Computed values

At the r²SCAN level, Ti_Hf–V_O in o-HfO₂ in Pca2₁, no. 29 (ground-state configuration in each charge state) (remark: the supercell may bias an open shell's anisotropy; not checked against measurements) shows a strain derivative of the defect formation energy, dE_f/dε, for biaxial tension in the (001) plane, q = -1, EF at the VBM of 23 meV/% and a ∂E_form/∂ε for [100] uniaxial loading with free lateral relaxation, tensile strain positive, charge -1, Fermi energy at the VBM of 20 meV/%.
According to HSE06, Cu_Al in α-Al₂O₃ in R3̄c, no. 167 (ground-state configuration in each charge state) (remark: the supercell may bias an open shell's anisotropy; not checked against measurements) has a strain derivative of the formation energy in charge state 0 under tensile biaxial strain in the (001) plane of -59 meV/% and a formation energy change per unit tensile strain under [100] uniaxial stress, defect charge 0 of -21 meV/%.